r²SCAN+rVV10 run on Si dangling bond back-bonded to three N atoms near the interface of Si3N4 on the polar faces of GaN, 1.0 Å into the amorphous Si3N4 from interface 2, the N face, (000-1), of GaN against Si3N4, total charge 0, reaction: Si-H + NH3 → Si-NH2 + H2 (remark: one path at one site in one model; not checked against measurements) finished: E(initial) w.r.t. isolated passivated site (q = 0) + gas-phase NH3 = -0.13 eV, transition-state energy relative to the isolated neutral passivated site and gas-phase NH3 = 1.89 eV, energy of the reaction end point, taking the isolated charge-neutral passivated site plus NH3(g) as zero = 0.70 eV